According to HSE, Cd on Sn's site in rutile SnO2 (P42/mnm) (charge -1, spin 1/2, about C2h symmetry) has a total spin population on the Cd atoms of 0.14 electrons, a total spin population on the O atoms of 0.87 electrons and a total spin population on the Sn atoms of -0.01 electrons.
According to DD-PBE0 on HSE06 geometries, Cd on Ti's site in tetragonal SrTiO3 (I4/mcm) (charge -1, spin 1/2, about C1 symmetry) (remark: this charge is never the stable one; some of the distortion may be the host's own) has a total spin population on the Cd atoms of 0.03 electrons, a total spin population on the O atoms of 1.02 electrons, a total spin population on the Sr atoms of -0.01 electrons and a total spin population on the Ti atoms of -0.04 electrons.
According to HSE, the Cd–Li complex (Cd_Ga–Li_i) in GaN (q = +1, S = 1/2, approximate Cs symmetry) has a total spin population on the Cd atoms of 0.04 electrons, a total spin population on the Ga atoms of -0.04 electrons, a total spin population on the Li atoms of 0.00 electrons and a total spin population on the N atoms of 1.00 electrons.